First-principles data

* Mo_5/TiO₂(110) (rutile, clean surface), most stable flat-lying geometry: r2SCAN+rVV10 (remark: depends on the slab's thickness; the flat form isn't level) closest Mo···Mo contact within the cluster 2.31 angstrom, shortest distance to a surface O atom 1.99 angstrom, cluster net charge from Bader analysis 2.73 e, total Hirshfeld spin moment of the cluster 0.0 μB, cluster–support adhesion energy, E_adh (gas-phase cluster fixed in the adsorbed geometry as reference, positive for binding) 10.57 eV
* (320) symmetric tilt boundary with a Σ13 misorientation about [001] in face-centred cubic Ag: r2SCAN largest cavity radius, center to nearest nucleus 2.27 angstrom